DFT results

Crystal  System  Method  Remark  Harmonic frequency [1/cm]
hydroxylated (101) face of α-cristobalite SiO2 with 4.9 OH nm⁻² present as single silanols  band of the Si-O stretch of O bonded to Hf and Si (mixed with the Hf-O stretch of O bonded to Hf and Si; one mode per cell) at the reacting site before the step Hf-O-H* + SiH(NMe2)3 → Hf-O-SiH(NMe2)2* + HNMe2 (earlier: HfCl4 binds at O-H and loses Cl as HCl, then H2O replaces the grafted group's Cl with OH, releasing HCl (three times)), 1.6 nm² cell  DFT (PBEsol)  such values missed their lab check in r2SCAN+rVV10  1036